We ran HSE06+D3 on AlInGa4Te3S3 in Cm and found that its calculated band-gap energy is 1.98 eV. We ran r2SCAN meta-GGA on the (010) SrAu2Sn2 surface in P2_1/m (4.6 Å film) and found that its calculated band-gap energy is 0.00 eV. When Y2CdZnAs2O2 in P-4m2 is calculated with r2SCAN meta-GGA, the calculated band-gap energy is 1.46 eV. When Z phase (TaCrN) is calculated with HSE06 hybrid DFT, the calculated band-gap energy is 0.00 eV. We ran r²SCAN+D3(BJ)-ATM+SOC on the (010) surface of Hf2TiMoN2 in Amm2 (3.7 Å film) and found that its calculated band-gap energy is 0.00 eV. We ran HSE12 on the (11-20) SrZrPI surface in R3m (4.0 Å film) and found that its calculated band-gap energy is 0.43 eV. When Ni4Cu3Zn in I4/mmm is calculated with GGA-PBEsol, the calculated band-gap energy is 0.00 eV. When a slab model of the (001) surface of Ir2Ni (about 12 Å thick ({110} on the underlying cubic axes), with Pd for the outermost Ir) is calculated with rev-vdW-DF2, the calculated band-gap energy is 0.00 eV.